DFT results

Q: What does r²SCAN give for iodine replacing arsenic in B3 aluminum arsenide?
A: The nearest-neighbour I–Al distance, charge state +2 is 2.81 Å, the off-center distance of the I dopant, charge state +2 is 0.02 Å, the nearest-neighbour I–Al distance, charge state +1 is 2.78 Å, the off-center distance of the I dopant, charge state +1 is 0.10 Å, the nearest-neighbour I–Al distance, charge state 0 is 2.77 Å and the off-center distance of the I dopant, charge state 0 is 0.08 Å.